formula & symmetry & case & theory & remark & γ_surf [J/m2] \\
\hline
Sc2Pt2Ga3Al & Cm & (010) surface, 10.5 Å film & r²SCAN & - & 1.7 \\
TiVAs & P4/nmm & (100) surface, 8.9 Å film & MACE-MPA-0 (machine-learned potential) & - & 1.9 \\
Co₂PdNi₄ & R3m, rhombohedral & (11-20)-oriented surface, 3.8 Å film & GGA-PBEsol & - & 2.5 \\
Ta3Ag2 & I4/mmm & (110) surface, 7.1 Å film & r2SCAN+SOC & doubtful: it includes the strain energy of another functional's geometry & 2.0 \\
Rb₃BAs₂ & C2/c, monoclinic & (110)-oriented surface, 19.5 Å film & r²SCAN & - & 0.2 \\
Nb8Au & I4/mmm & (110) surface, 13.7 Å film & GGA-PBEsol & - & 2.7 \\
Ru₂O₅ & C2/m, monoclinic & (100)-oriented surface, 7.7 Å film & MACE-MPA-0 (machine-learned potential) & - & 0.5 \\
L21 TiNi₂Sn & - & (110)-oriented surface, 8.5 Å film & r²SCAN & - & 1.6 \\
MgZnO₂ & Pmma, orthorhombic & (100)-oriented surface, 14.8 Å film & HSE12 & doubtful: it includes the strain energy of another functional's geometry & 0.9 \\
Pd2NiGe4 & R-3m & (11-20) surface, 3.9 Å film & GGA-PBEsol & - & 1.1 \\
Pt₄Ni₅ & C2/m, monoclinic & (110)-oriented surface, 13.3 Å film & HSE & doubtful: it includes the strain energy of another functional's geometry & 1.7 \\
Mg₄La₃ & I4/mmm, tetragonal & (101)-oriented surface, 10.3 Å film & GGA-PBEsol & - & 0.9 \\
RuB₂ & Pmmn, orthorhombic & (100)-oriented surface, 5.7 Å film & r2SCAN+rVV10 & doubtful: it includes the strain energy of another functional's geometry & 3.0 \\
TiPd₄ & I4/m, tetragonal & (110)-oriented surface, 4.4 Å film & PET-MAD-S 1.6 (machine-learned potential) & - & 1.9 \\
InAl₄P₄As & R3m, rhombohedral & (11-20)-oriented surface, 5.9 Å film & HSE & - & 0.9 \\
Ta2Ir2AlSb & I-42d & (110) surface, 10.7 Å film & PET-MAD-S 1.6 (machine-learned potential) & - & 2.2 \\
Ag4Cu3 & C2/m & (110) surface, 10.9 Å film & HSE & doubtful: it includes the strain energy of another functional's geometry & 1.1 \\
V₄AgGaC₂ & P-6m2, hexagonal & (11-20)-oriented surface, 4.3 Å film & GGA-PBEsol & - & 2.7 \\
Mg₅TiIr₆ & Immm, orthorhombic & (001)-oriented surface, 6.5 Å film & GGA-PBEsol & - & 1.9 \\
LaPtAlSi₂ & I4mm, tetragonal & (100)-oriented surface, 6.5 Å film & r²SCAN & - & 1.1 \\
SnC & R-3m & (11-20) surface, 5.3 Å film & r²SCAN & - & 0.6 \\
CaMg₂Zn₉ & C2/m, monoclinic & (100)-oriented surface, 8.5 Å film & BEEF-vdW & doubtful: it includes the strain energy of another functional's geometry & 0.8 \\
YCu₄Zn₂ & I4/mmm, tetragonal & (100)-oriented surface, 6.4 Å film & PET-OMAD-S (machine-learned potential) & - & 1.6 \\
Ag₂Cu₃ & P4/mmm, tetragonal & (100)-oriented surface, 9.8 Å film & r2SCAN+SOC & doubtful: it includes the strain energy of another functional's geometry & 1.4 \\
La₂PtSe & R-3m, rhombohedral & (10-10)-oriented surface, 12.0 Å film & GGA-PBEsol & - & 1.2 \\
BaSiF₆ & R-3m, rhombohedral & (11-20)-oriented surface, 10.8 Å film & GGA-PBEsol & - & 0.3 \\
LaCu₂ & I4₁/amd, tetragonal & (100)-oriented surface, 11.9 Å film & GGA-PBEsol & - & 1.2 \\
MgBeSn₂As₄ & I-4, tetragonal & (100)-oriented surface, 14.4 Å film & MACE-MPA-0 (machine-learned potential) & - & 0.7 \\
Zr₂MoGe₂ & P4/mbm, tetragonal & (101)-oriented surface, 9.9 Å film & GGA-PBEsol & - & 2.3 \\
CaRhGa₃ & I4mm, tetragonal & (100)-oriented surface, 12.6 Å film & optB88-vdW & doubtful: it includes the strain energy of another functional's geometry & 1.0 \\
SrLaO₄ & Cm, monoclinic & (010)-oriented surface, 10.1 Å film & BLYP & doubtful: it includes the strain energy of another functional's geometry & 0.7 \\
TaNbNi & Fmmm, orthorhombic & (110)-oriented surface, 8.4 Å film & GGA-PBEsol & - & 2.8 \\